Simulation summary

1. SnZrI4Cl2 in P-1: DFT-LDA (remark: doubtful: it includes the strain energy of another functional's geometry) formation enthalpy -1.28 eV/atom
2. Sc2GaN3 in C2/m: DFT (r2SCAN) cell length a 10.36 Å, cell length b 3.131 Å, unit cell dimension c 8.830 Å, density 5.186 g/cm3, average nearest-neighbor distance 2.163 Å, angle between the a and c axes of the conventional cell 115.6 °